DFT results

crystal; space group; functional; result
La6Co2Sb; Immm; r2SCAN meta-GGA; N(E_F) 0.83 per eV per atom
tetragonal FeNi14Sb; P4/mmm; r2SCAN meta-GGA; "3d orbital population per Fe atom (occupied states) 6.5; occupied Fe 3d band center relative to the Fermi level -3.68 eV; 3d orbital population per Ni atom (occupied states) 8.8; occupied Ni 3d band center relative to the Fermi level -2.30 eV; 5s orbital population per Sb atom (occupied states) 1.6; occupied Sb 5s band center relative to the Fermi level -11.37 eV"